Calculated properties

| Compound | Case | Functional | Remark | Defect level (0/-1) above E_V of a-InGaZnO4 [eV] | E_C − E_t (0/-1, a-InGaZnO4) [eV] | Defect level (0/-1) above E_V of a-SiO2 [eV] | E_C − E_t (0/-1, a-SiO2) [eV] |
|---|---|---|---|---|---|---|---|
| near-interface Zn_Si in an a-SiO2/a-InGaZnO4 stack | a-SiO2 side, 5.7 Å from interface 2, site with 4 O nearest neighbors | HSE06 hybrid DFT | one site in one model; a metastable level; involves a charge at which the stack's own anions bond to each other; this method missed its lab check | 2.05 | 0.57 | 2.84 | 4.64 |